Calculated properties

With r2SCAN, Reuss's bound at 300 K, we obtain for spinel MgSc2S4 a bulk modulus (Reuss bound) at room temperature calculated with r²SCAN of 73.6 GPa.
With r2SCAN, we obtain for CsAsOF2 in No. 19 (temperature: 300) a phonon thermal conductivity along the c axis at room temperature from r2SCAN Boltzmann transport calculations of 0.89 W/m·K.
With r2SCAN, we obtain for InO in No. 139 a mean atomic volume of 18 A^3/atom.
Calculations on Nd2PdPtO5 in No. 33 with r2SCAN yield an elastic shear modulus of 32 GPa and an E of 86 GPa.
Calculations on Li3MgZrNb3W4O24 in P2 with r2SCAN, of the electrons alone, at long wavelengths yield an optical anisotropy Δn of 0.210 and a refr. index of 2.123.
Calculations on ScZrSb in No. 139 with r2SCAN+rVV10 yield an enthalpy of formation of -0.9 eV atom⁻¹.
With r2SCAN+rVV10, we obtain for BSb in No. 216 a calculated direct band gap of 2.89 eV.
With r2SCAN, we obtain for SrBeSbF in No. 129 (temperature: 300) a phonon thermal conductivity along the c axis at room temperature from r2SCAN Boltzmann transport calculations of 3.56 W/m·K.
With r2SCAN, we obtain for ordered In0.5Ga0.5N in No. 33 a magnetic moment of 0.0 μB per atom.
With Boltzmann equation in the hybrid HSE06, with Al's mass set to 69.7, we obtain for ordered Ga0.5Al0.5P in No. 115 (temperature: 300, mass of: Al, mass: 69.7) an average lattice thermal conductivity at room temperature from the Boltzmann transport equation (HSE06, mass of one element changed) of 110.71 W/m·K, a largest eigenvalue of the κ_l tensor at room temperature (Peierls–Boltzmann equation, HSE06, mass of one species rescaled) of 111.24 W/m·K, a smallest principal value of the HSE06 BTE lattice thermal conductivity tensor at room temperature with the mass of one element artificially altered of 109.64 W/m·K, a κ_L,max/κ_L,min at room temperature (HSE06 phonon BTE, mass of one element altered) of 1.01, a HSE06-BTE mean phonon thermal conductivity κ_ph at room temperature with no isotope disorder and the mass of one element substituted of 116.95 W/m·K and an average phonon linewidth-to-frequency ratio at room temperature from the HSE06 Boltzmann transport equation with the mass of one element altered of 0.60 %.
With r2SCAN with spin-orbit coupling, we obtain for wurtzite InSb a r2SCAN+SOC band gap of 0.00 eV.
With an optimally tuned hybrid (PBE-based), we obtain for rhombohedral BaTiO3 a tuned fraction of short-range exact exchange of 21.1 % and a Wannier spread Ω of the orbital used for tuning of 1.60 Å².